At the vdW-DF-C09 level, Ir7Pt (Cmmm) shows a cell volume per atom of 14.3 Å^3/atom. According to rev-vdW-DF2, tetragonal Mg2SnSiAs4 (I-4) has a cell volume per atom of 26.4 Å^3/atom. According to PBEsol, TiSiC2 (P3m1) has a cell volume per atom of 11.6 Å^3/atom. At the LDA level, trigonal lead magnesium selenide (PbMgSe2) (P3m1) shows a cell volume per atom of 30.6 Å^3/atom. At the optB88-vdW level, trigonal WTaSe2Te2 (P3m1) (at 2 GPa) shows a cell volume per atom of 23.9 Å^3/atom. According to SCAN, rhombohedral Ba3Al3SiGe2 (R32) has a cell volume per atom of 28.2 Å^3/atom. According to PBE, trigonal vanadium tantalum niobium nitride (VTa2NbN4) (P3m1) has a cell volume per atom of 12.5 Å^3/atom. According to SevenNet-0+D3(BJ) (machine-learned potential), GeSi2N4 (Pm) (-3% uniaxial strain along [100]) has a cell volume per atom of 10.9 Å^3/atom.